2H-SiC(10-10) slab (#186), slab thickness 8.0 Å, H-passivated; PBEsol; distance between the slab's top and bottom atomic planes, not counting H 6.169 Å; d_min (non-H atoms only) 1.872 Å
VSeO4 (#14), Cl substituting for O (next to 1 Se and 1 V), doped with 3.12% chlorine; PBE; net spin magnetisation per cell 9 μ_B; maximum site-projected spin moment 1.288 μ_B
HfNb2VC4 (R3m), (11-20) surface, 6.3 Å film; PBEsol; theoretical energy gap 0.00 eV
Hf3SeS5, sheet; PBEsol (remark: doubtful: the cell and its end members may not have kept one structure); mixing energy relative to isostructural HfSe2 and HfS2 sheets -0.242 meV atom⁻¹
ordered AlTe0.5S0.5, sheet; r2SCAN; theoretical energy gap 1.50 eV
Ga2Al2NP3 (#5), Si substituting for N, on 1 of 4 sublattice sites; PBE; energy of substitution 2.74 eV
ZrSnO4 (#65); LDA; low-frequency dielectric constant 18.2
AuAg(11-20) slab (#187), 8.8 Å thick film; SevenNet-0 (machine-learned potential); E_surf 0.85 J m⁻²
2H-WTe2 (P63/mmc), sheet, 4 layers; rVV10; electron affinity (EA) 3.88 eV
ordered Hf0.5Zr0.5Si, (001) film, ca. 12 Å thick, in the ordered crystal's own setting; PBEsol; work function φ 3.25 eV
GeSi2N4(010) slab (#11), 7.4 Å thick film; HSE06@PBE; electron affinity (EA) 4.41 eV
ordered Cd0.5Mg0.5Te (#156), neutral Mg vacancy defect, 36-atom supercell; HSE06; theoretical maximum bandgap in the neighbourhood of the Fermi energy 1.822 eV; theoretical HOMO-LUMO gap 0.084 eV; net spin magnetisation per cell 2 μ_B; maximum site-projected spin moment 0.189 μ_B